First-principles data

Crystal & Space group & System & Theory & Remark & Result & measured \\
\hline
monoclinic HfO2 & P21/c & F on O's site next to In on Hf's site, in its lowest form at each charge & HSEsol & its two charges lie on unlike sites or axes; not checked against measurements & (0/2-) transition level above the valence band 5.30 eV; pressure coefficient of ε(0/-2) − EV 24 meV/GPa; rate of change with pressure of EC − ET for the (0/-2) level -13 meV/GPa & - \\
Al7BN8 & Cm, no. 8 & Ce-for-Al substitution, chemically ordered alloy, 4b site, 4 N neighbors, mean bond length 1.90 Å & G₀W₀@r2SCAN + r2SCAN relaxation energies & less sure for a partly filled d or f shell; the host's gap may be too narrow; a doubtful quasiparticle; not converged with the cell's size; not checked against measurements & (+/0) donor level above the valence band 3.09 eV & - \\
cubic Sc2O3 & - & Mo interstitial & DD-RSH-CAM & a lower state may be missing; less sure for a partly filled d or f shell; a charge may not be stable; the host's gap may be too wide; this method missed its lab check & (3+/2+) triple donor level above the valence band 3.82 eV; (3+/2+) triple donor level below the conduction band 3.46 eV; (2+/+) double donor level above the valence band 4.03 eV; (2+/+) double donor level below the conduction band 3.25 eV & - \\
Zn4SeS3 & P-43m, no. 215 & B-for-Se substitution, chemically ordered alloy & r2SCAN with HSE06 band edges & the host's gap may be too narrow & (3+/+) transition level above the valence band 1.03 eV; (3+/+) transition level below the conduction band 2.00 eV; (-/2-) double acceptor level above the valence band 2.32 eV; (-/2-) double acceptor level below the conduction band 0.71 eV & - \\
Ge4Se3S & P-1, no. 2 & Pd-for-Ge substitution, ordered alloy, Wyckoff 2i, site coordination 1 S + 2 Se, d_avg = 2.53 Å & HSE06 & less sure for a partly filled d or f shell & (0/-) acceptor level above the valence band 0.57 eV; (0/-) acceptor level below the conduction band 0.90 eV; (-/2-) double acceptor level above the valence band 0.85 eV; (-/2-) double acceptor level below the conduction band 0.62 eV & - \\
4H-SiC & - & complex formed by a vanadium-for-Si substitution and Si on the C site, lowest-energy structure taken separately for each charge & HSE06 & not checked against measurements & (+/0) donor level above the valence band 1.38 eV; pressure coefficient of ε(+1/0) − EV 11 meV/GPa; rate of change with pressure of EC − ET for the (+1/0) level -9 meV/GPa & - \\
Mg3CdTe4 & P-43m & F on Te's site, an ordered alloy & DD-RSH-CAM & spin-orbit coupling matters here, and is left out; this method missed its lab check & (+/-) transition level above the valence band 2.27 eV; (+/-) transition level below the conduction band 1.09 eV & - \\
excess Mo atom in non-crystalline TiSi2O6 & - & average of the lowest-energy sites of the cells & r2SCAN & not checked against measurements; a learned potential made the glass & (3+/2+) triple donor level above the valence band 1.74 eV; (2+/+) double donor level above the valence band 2.45 eV & - \\
free-standing 2H-MoS2 monolayer containing Al_Mo beside V_S & - & - & HSE06 & such values missed their lab check & (-/2-) double acceptor level above the valence band 2.43 eV; (-/2-) double acceptor level below the conduction band -0.21 eV; ε(-1/-2) vs. vacuum -3.95 eV & - \\
HfZrO4 & Pc, no. 7 & complex formed by a H interstitial and an Y-for-Hf substitution, atomically ordered alloy, global-minimum geometry for each charge state q & DD-r2SCAN & not checked against measurements & (+/0) donor level above the valence band 0.80 eV; pressure coefficient of ε(+1/0) − EV -6 meV/GPa; rate of change with pressure of EC − ET for the (+1/0) level 20 meV/GPa & - \\
wurtzite AlN & P63mc & Mo on Al's site, net spin 1 μB at charge +2 and 2 μB at charge +1 & r2SCAN & this method missed its lab check & (2+/+) double donor level above the valence band 1.17 eV; (2+/+) double donor level below the conduction band 3.73 eV & - \\
MgZnO2 & Pmc21, no. 26 & Pd-for-Mg substitution, chemically ordered alloy & HSE06 & less sure for a partly filled d or f shell; the host's gap may be too narrow & (2+/+) double donor level above the valence band 0.38 eV; (2+/+) double donor level below the conduction band 3.48 eV; (+/0) donor level above the valence band 1.61 eV; (+/0) donor level below the conduction band 2.26 eV; (0/-) acceptor level above the valence band 3.13 eV; (0/-) acceptor level below the conduction band 0.74 eV & - \\
diamond cubic Si & Fd-3m & As on Si's site next to Pt on Si's site, net spin 0 μB at charge +1 and 1 μB at charge 0 & r2SCAN & this method missed its lab check & (+/0) donor level above the valence band 0.41 eV; (+/0) donor level below the conduction band 0.37 eV & - \\
ZB InP & - & complex formed by P on the In site and a Cd-for-In substitution, lowest-energy structure taken separately for each charge & r2SCAN & one charge would lose its carrier to a band & (0/-) acceptor level above the valence band 1.06 eV; pressure coefficient of ε(0/-1) − EV -5 meV/GPa; rate of change with pressure of EC − ET for the (0/-1) level 90 meV/GPa & - \\
β-Si3N4 & P63/m & Al on Si's site next to C on Si's site, net spin 1 μB at charge 0 and 0 μB at charge -1, in a metastable form at charge 0 & r2SCAN & this method missed its lab check & (0/-) acceptor level above the valence band 0.36 eV; (0/-) acceptor level below the conduction band 4.63 eV & - \\
c-BN & - & Mg-for-B substitution, μ_tot(q = 0) = 1 μB, μ_tot(q = -1) = 0 μB & HISS & this method missed its lab check & (0/-) acceptor level above the valence band 0.84 eV; (0/-) acceptor level below the conduction band 5.82 eV & - \\
diamond (C) & - & nitrogen–vacancy centre, μ_tot(q = +1) = 0 μB, μ_tot(q = 0) = 1 μB & HSE06 & may be a broken-symmetry spin state & (+/0) donor level above the valence band 0.87 eV; (+/0) donor level below the conduction band 4.43 eV & - \\
cubic La2O3 & Ia-3, no. 206 & Ar interstitial & HSE06 & the carriers may be the host's own; a lower state may be missing; r2SCAN misplaces the host's 4f levels; the host's gap may be too narrow; this method missed its lab check & (0/-) acceptor level above the valence band 4.55 eV; (0/-) acceptor level below the conduction band 0.40 eV & - \\
bixbyite In2O3 & - & Re-for-In substitution, at the In site with 6 O neighbors (average distance 2.18 Å), spin moment 2 μB in the +2 charge state and 3 μB in the +1 charge state, with the +2 charge state in a metastable structure & r2SCAN & this method missed its lab check & (2+/+) double donor level above the valence band 1.24 eV; (2+/+) double donor level below the conduction band 0.43 eV & - \\
α-Al2O3 & - & complex formed by a Si-for-Al substitution and a Hf-for-Al substitution, lowest-energy structure taken separately for each charge & DD-r2SCAN & the pair may not be bound; its two charges lie on unlike sites or axes; not checked against measurements & (2+/0) transition level above the valence band 6.73 eV; pressure coefficient of ε(+2/0) − EV 25 meV/GPa; rate of change with pressure of EC − ET for the (+2/0) level 26 meV/GPa & - \\
cubic SrTiO3 & Pm-3m & interstitial K & HSE06 + a hydrogenic model with r2SCAN's band mass & a lower state may be missing; the host's gap is unsure; this method missed its lab check & (+/0) donor level above the valence band 3.33 eV; (+/0) donor level below the conduction band 0.00 eV & - \\
zinc-blende GaSb & F-43m, no. 216 & Sb on the Ga site, μ_tot(q = +2) = 0 μB, μ_tot(q = +1) = 1 μB & r2SCAN & this method missed its lab check & (2+/+) double donor level above the valence band 0.14 eV; (2+/+) double donor level below the conduction band 0.29 eV & - \\
Ga3AlP4 & P-43m, no. 215 & F-for-P substitution, chemically ordered alloy & HSE06 & a charge may not be stable & (0/2-) transition level above the valence band 2.13 eV; (0/2-) transition level below the conduction band 0.16 eV & - \\
diamond-cubic Ge & Fd-3m, no. 227 & Au on a lattice site, lowest-energy structure taken separately for each charge & HSE06 & the spin is unsure & (+/0) donor level above the valence band 0.07 eV; pressure coefficient of ε(+1/0) − EV 6 meV/GPa; rate of change with pressure of EC − ET for the (+1/0) level 44 meV/GPa & Ge (Fd-3m): defect level above the valence band 0.05 eV (for Au, donor level) \\
monoclinic Ga2O3 & - & complex formed by a H interstitial and a Ca-for-Ga substitution, lowest-energy structure taken separately for each charge & DD-r2SCAN & not checked against measurements & (+/0) donor level above the valence band 1.23 eV; pressure coefficient of ε(+1/0) − EV -6 meV/GPa; rate of change with pressure of EC − ET for the (+1/0) level 51 meV/GPa & - \\
m-ZrO2 & - & Se-for-O substitution, 3-fold Zr-coordinated O site, mean distance 2.09 Å, total magnetic moment 0 μB for q = 0 and 1 μB for q = -1 & DD-r2SCAN & - & (0/-) acceptor level above the valence band 5.48 eV; (0/-) acceptor level below the conduction band 0.53 eV & - \\
ferroelectric LiNbO3 & R3c, no. 161 & K-for-Li substitution & HSE06 & a less sure level; the carriers may be the host's own; a charge may not be stable; the host's gap is unsure & (4+/0) transition level above the valence band 1.34 eV; (4+/0) transition level below the conduction band 3.79 eV & - \\
GaAl3P4 & P-43m, no. 215 & Pt interstitial, chemically ordered alloy & DD-RSH-CAM & a lower state may be missing; spin-orbit coupling matters here, and is left out; less sure for a partly filled d or f shell; this method missed its lab check & (+/0) donor level above the valence band 0.56 eV; (+/0) donor level below the conduction band 1.90 eV & - \\
BiSbTe3 & P2/m, no. 10 & Sn-for-Bi substitution, chemically ordered alloy & HSE06 + a hydrogenic model with r2SCAN's band mass & an unsure finite-size correction; spin-orbit coupling matters here, and is left out; this method missed its lab check & (0/-) acceptor level above the valence band 0.00 eV; (0/-) acceptor level below the conduction band 0.63 eV & - \\
GaAlSb2 & P-4m2, no. 115 & vanadium-for-Ga substitution, chemically ordered alloy & HSE06 & spin-orbit coupling matters here, and is left out; less sure for a partly filled d or f shell; this method missed its lab check & (0/-) acceptor level above the valence band 0.74 eV; (0/-) acceptor level below the conduction band 0.35 eV & - \\
rutile TiO2 & P42/mnm, no. 136 & Mg-for-Ti substitution, μ_tot(q = -1) = 1 μB, μ_tot(q = -2) = 0 μB & DD-r2SCAN & one charge is never the lowest (negative U); depends on the cell's size; the host itself traps this carrier about as well & (-/2-) double acceptor level above the valence band 0.38 eV; (-/2-) double acceptor level below the conduction band 3.09 eV & - \\
ferroelectric LiTaO3 & - & Pt-for-Li substitution & G₀W₀@r2SCAN + r2SCAN relaxation energies & spin-orbit coupling matters here, and is left out; less sure for a partly filled d or f shell; the host's gap is unsure; not converged with the cell's size; not checked against measurements & (3+/+) transition level above the valence band 3.30 eV; (+/-) transition level above the valence band 3.55 eV & - \\